Calculated properties

- adsorbed cyclo[C(CH<sub>2</sub>CH<sub>3</sub>)CH<sub>2</sub>CH<sub>2</sub>CH<sub>2</sub>CH] on the Al-terminated NiAl(100) surface: rev-vdW-DF2 (remark: this method missed its lab check on binding energies) harmonic Gibbs free energy of adsorption at 10 Pa and 200 °C -0.37 eV, harmonic Gibbs free energy of adsorption at 10 Pa and 300 °C -0.08 eV, harmonic Gibbs free energy of adsorption at 10 Pa and 400 °C 0.20 eV
- CH3NH2 adsorbed on Al/Cu-terminated θ-CuAl2(101): r2SCAN+rVV10//rev-vdW-DF2 (remark: the same calculation in rev-vdW-DF2 missed its lab check on binding energies) harmonic Gibbs free energy of adsorption at 10 Pa and 200 °C 0.00 eV, harmonic Gibbs free energy of adsorption at 10 Pa and 300 °C 0.24 eV, harmonic Gibbs free energy of adsorption at 10 Pa and 400 °C 0.48 eV
- CpH on Al-terminated Ni<sub>2</sub>Al<sub>3</sub>(10-11): RPBE//rev-vdW-DF2 (remark: the same calculation in rev-vdW-DF2 missed its lab check on binding energies) harmonic Gibbs free energy of adsorption at 10 Pa and 200 °C 0.34 eV, harmonic Gibbs free energy of adsorption at 10 Pa and 300 °C 0.62 eV, harmonic Gibbs free energy of adsorption at 10 Pa and 400 °C 0.89 eV
- Ru(tmm)(CO)3 adsorbed on Al/Ru-terminated RuAl(110), tmm: trimethylenemethane: RPBE//rev-vdW-DF2 (remark: the same calculation in rev-vdW-DF2 missed its lab check on binding energies; a pose with a barely broken bond is lower; some starts fell apart, so it may be short-lived) harmonic Gibbs free energy of adsorption at 10 Pa and 200 °C 0.53 eV, harmonic Gibbs free energy of adsorption at 10 Pa and 300 °C 0.84 eV, harmonic Gibbs free energy of adsorption at 10 Pa and 400 °C 1.15 eV